Calculated properties

We ran HSEsol on cubic pyrochlore Cd<sub>2</sub>Re<sub>2</sub>O<sub>7</sub> and found that its spin moment of Re is 0.94 μB.